Formula  Symmetry  Case  Theory  Surface energy [J/m²]
Sc₂Ti₂N₃(001) surface  No. 12  terminated by Ti over N  r2SCAN  2.18
Pt₂Ge₃(410) surface  No. 62  terminated by Ge over Pt  r2SCAN  1.08